Simulation summary

Formula	Symmetry	System	measured	Functional	Result
Y2Zr2O7	Fd-3m	start: r²SCAN, carriers: holes	-	G0W0@r2SCAN, with spin-orbit coupling where it matters, averaged at 300 K, over all directions	average hole effective mass (G0W0) 1.77 m_e
BiAsO4	I41/a	temperature: 900, bands: hse06, carriers: electrons, doping: 19	-	phonons at Γ and the response to a field (r2SCAN)	static dielectric constant used in AMSET 33.2; effective polar optical phonon energy 47 meV
Re2C	P63/mmc	(20-21) surface	-	r2SCAN+rVV10	surface energy γ 3.3 J/m2
Bi2O2(SO4)	C2/c	-	-	r²SCAN	calculated bandgap energy 3.3 eV
magnesium phosphide Mg3P2	P-3m1	-	Mg3P2 (Ia-3): band gap 1.6 eV (approximate value); Mg3P2 (anti-Mn2O3 type, Ia-3): density 2.06 g/cm³ (298 K)	HSE06	calculated E_g^dir 2.60 eV; mass density 2.31 g/cm3; energy relative to the most stable decomposition products 32 meV atom⁻¹
CuBe3CoO5	R3m	temperature: 300	-	r2SCAN+U	largest eigenvalue of κ_lat (r2SCAN+U, phonon BTE, T = 300 K) 152.51 W/(m K); average lattice thermal conductivity of the isotopically pure crystal at room temperature (BTE, r2SCAN+U) 118.42 W/(m K); 4-phonon to total scattering rate ratio τ_4ph⁻¹/τ_tot⁻¹ for heat-carrying modes (phonon BTE, r2SCAN+U, 300 K) 4.8 %; mean free path at which the normalized cumulative κ_ph reaches 0.5 at room temperature in r²SCAN+U BTE calculations 78.2 nm; lattice thermal conductivity along the a axis at room temperature from the Boltzmann transport equation with r2SCAN+U 152.51 W/(m K); κ_lat,b (300 K, BTE, r²SCAN+U) 152.51 W/(m K)
ThIrSb3	Pbcm	(210) surface	-	r²SCAN	surface energy γ 0.8 J/m2
CuAl4As3Te2	I-4m2	-	-	r²SCAN	shear modulus 36 GPa; elastic modulus 92 GPa
strontium calcium cobalt nitride SrCaCo2N2	Pmmm	-	-	HSE06	calculated E_g^dir 0.76 eV
scandium zirconium nitride Sc3Zr5N8	R-3m	-	-	LDA	mass density 6.45 g/cm3; energy relative to the most stable decomposition products 27 meV atom⁻¹; total density of states (TDOS) at E_F 0.24 per eV per atom
potassium lithium carbide KLiC12	P6/mmm	-	-	r²SCAN	shear modulus 94 GPa; elastic modulus 228 GPa
HgGaAlSiAs4	I-4	(103) face	-	r²SCAN	surface energy γ 0.7 J/m2
MgHgSb2	P21/c	-	-	r²SCAN	bulk modulus B_0 41 GPa
PF3	Pnma	-	-	HSE06	calculated bandgap energy 7.3 eV
zinc antimonide ZnSb2	P41212	temperature: 300	-	Boltzmann equation in r2SCAN	mean κ_lat at room temperature obtained by solving the phonon Boltzmann equation with r2SCAN force constants 6.44 W/(m K); lattice thermal conductivity along the least conductive direction at room temperature (BTE, r2SCAN) 5.16 W/(m K); r2SCAN Boltzmann-transport lattice thermal conductivity anisotropy (highest/lowest direction) at room temperature 1.37; ⟨Γ/ω⟩ (phonon BTE, r2SCAN, 300 K) 0.77 %; wave-like tunneling fraction of the lattice thermal conductivity at room temperature from the Boltzmann transport equation with r2SCAN 1.51 %
LiZnGa3As4	P-4m2	temperature: 300	-	Boltzmann equation in PET-MAD, on a structure that the potential relaxed and DFT didn't	ratio of coherences' conductivity κ_C to total lattice thermal conductivity at room temperature (Boltzmann equation, machine-learned force field) 0.96 %; relative contribution of four-phonon processes to the scattering of heat-carrying modes at room temperature, from the Boltzmann transport equation with a machine-learned potential 7.8 %; Λ at κ_cum/κ_L = 0.5 (MLP-based phonon BTE, 300 K) 93.9 nm; κ_lat (a axis, 300 K, MLIP-BTE) 13.72 W/(m K); lattice thermal conductivity κ_b at room temperature from BTE calculations with an ML potential 13.72 W/(m K); MLIP-based BTE lattice thermal conductivity along c at room temperature 11.04 W/(m K)